| formula | symmetry | functional | result |
|---|---|---|---|
| ordered Sn0.125Ge0.875 | Pmm2 | LDA | V/N 23.6 Å3/atom |
| β-K2Hg3Ge2S8 | - | PET-OMat-S (machine-learned potential) | heat of formation -0.54 eV/atom |